Simulation summary

Q: What does RPBE at r2SCAN's lattice give for a complex of a C atom occupying a Si lattice site and a Ge atom occupying a Si lattice site in beta-trisilicon tetranitride (q = -2, point group C1) (remark: further local modes may be missing)?
A: The mean separation of the defect's carbon atom from 3 neighbouring nitrogen atoms is 1.488 Å.